Formula, Symmetry, Case, Theory, Remark, Ru-rich activation energy for diffusion via equilibrium vacancies [eV], Al-rich activation energy for diffusion via equilibrium vacancies [eV]
Ru2Al3, I4/mmm, "Cr migration by the vacancy mechanism, on Ru's site, paired with a vacancy of Ru, rich limits set by the pure elements or spontaneous vacancies, ignoring other compounds", PBEsol on r2SCAN geometries, the same calculation in r2SCAN missed its lab check; an upper bound; diffusion in real samples may be far faster, 5.51, 3.83